Formula & Symmetry & Case & Functional & Remark & Spin-up minus spin-down electron count in the atom's Voronoi cell [electrons] \\
\hline
α-quartz SiO$_2$ & P3$_2$21 & F–Zr defect pair (FO–ZrSi), charge 0, spin 1/2, about C1 symmetry, nucleus: F with 1 Si at 1.69 Å and 1 Zr at 2.24 Å, part of the defect, 2.24 Å from the atom with the most spin & PBEsol on HSE06 geometries & this charge is never the stable one & 0.106 \\